Calculated properties

1. antipolar o-ZrO<sub>2</sub> (Pbca), clamped to the polar phase's (001) plane at -2% biaxial strain, in its own lowest orientation: r2SCAN+rVV10 mean q<sub>B</sub>(Zr) 2.69 e, mean q<sub>B</sub>(O) -1.34 e